melt-quenched amorphous InGaZnO4 (quench rate 270 K/ps), In atom (neighbours O at 2.08, 2.16 and 2.25 Å; nearest metal Ga at 3.14 Å; 3.79 Å from the defect) with the most spin in its sphere at an O vacancy holding one H (charge 0; as H on metal; the missing O was bonded to 2 In, 1 Ga and 1 Zn; nearest metals Ga at 1.8 Å, Zn at 2.0 Å, In at 2.3 Å, In at 3.6 Å and In at 3.7 Å) / LAK on r2SCAN geometries (remark: not checked against measurements; a learned potential made the glass; the isotropic part lacks core polarization; this form is never the stable one in HSE06) / isotropic hyperfine constant A_iso of ¹¹⁵In 6389 MHz / weakest principal hyperfine coupling to the indium-115 nucleus 6316 MHz / ¹¹⁵In hyperfine interaction along the principal axis of second-strongest coupling 6321 MHz / ¹¹⁵In HFCC (largest-magnitude principal component) 6530 MHz